Computed values

According to PET-OMat-S+D3(BJ) (machine-learned potential), C14H4S12 (P-1, #2) (+2.4% biaxial (010) strain at constant perpendicular cell length) has an energy difference ΔE with respect to the unstrained lattice of 2.606 meV atom⁻¹ and a ⟨σ∥⟩ (tension positive) of 0.978 GPa.
According to N12, In4CaAs2 (C2/m, #12) has a theoretical energy band gap of 0.0 eV.
At the DFT-PBEsol level, EuMg2 (P6/mmm) shows an incompressibility of 27 GPa.
At the PBEsol+U level, AlCr2ScO6 (R3, #146) shows a theoretical energy band gap of 2.5 eV.
At the mBJ level, Ag5Se2Cl (C2/m, #12) shows a harmonic average of the effective mass of holes over crystal directions of 1.019 m0.
According to DFT-r2SCAN, SnGe11Si2 (R3m) (remark: doubtful: the gap is so narrow that the bands may be crossed or inverted) has a theoretical energy band gap of 0.0 eV.
At the PBEsol+DMFT level, Mg3Ru2In2 (R-3m) shows a theoretical energy band gap of 0.0 eV.
According to DFT-r2SCAN, Ni2KCs2F7 (I4/mmm, #139) has a maximum local spin moment of 1.740 μ_B.
According to DFT-PBEsol, Ni3Pd2Fe2 (C2/m, #12) (+1.6% biaxial (001) strain at constant perpendicular cell length) has a D(E) averaged from about 0.2 eV below to about 0.2 eV above EF of 1.001 states/eV per atom, a near-EF spin polarization of -71.83 %, a maximum local spin moment of 2.871 μ_B, an energy difference ΔE with respect to the unstrained lattice of 7.906 meV atom⁻¹ and a ⟨σ∥⟩ (tension positive) of 6.531 GPa.
At the DFT-PBEsol level, NiMoV2 (P4/mmm, #123) (under 3 GPa pressure) shows an atomic volume of 13 Å3/atom.
At the DFT-r2SCAN level, Sn3PbO8 (Pm) (+1% biaxial strain in the (001) plane) shows an atomic volume of 12 Å3/atom.
According to PET-OMat-S (machine-learned potential), PdCo2Si2 (P3m1, #156) has a ΔHf of -0.1 eV atom⁻¹.
At the DFT-r2SCAN level, Ti5Si (R32, #155) (under 5 GPa pressure) shows a unit-cell parameter a of 4.968 angstrom, a unit-cell parameter c of 13.14 angstrom, a density of 4.742 g/cm^3, an average distance from each atom to its closest neighbor of 2.697 angstrom and a minimum Ti–neighbor distance d_min of 2.643 angstrom.
According to optB86b-vdW, MoW5Ta6 (Immm, #71) (remark: doubtful: it includes the strain energy of another functional's geometry) has a ΔHf of -0.1 eV atom⁻¹.
According to r2SCAN+rVV10, Al5GaP4As2 (Cm, #8) (biaxially strained by -2% in the (001) plane) (remark: doubtful) has an average electron effective mass of 0.39 m0.
At the DFT (LDA) level, Bi2Au2Ba (P2_1/m, #11) shows a D(E) averaged from about 0.2 eV below to about 0.2 eV above EF of 0.335 states/eV per atom.